Calculated properties

Formula; System; Method; Remark; s-orbital spin population in the atom's PAW sphere [electrons]
reduced-density amorphous InGaZnO4 (ρ = 5.53 g cm⁻³); "H atom (neighbours In at 2.11 Å (which has 5 O); nearest O at 1.98 and 2.65 Å) at interstitial H (charge 0; as H on metal; nearest metals In at 2.1 Å, In at 2.7 Å, In at 2.8 Å, Zn at 3.0 Å and In at 3.4 Å)"; LAK on r²SCAN geometries; "a learned potential made the glass; this form is never the stable one in HSE06"; 0.255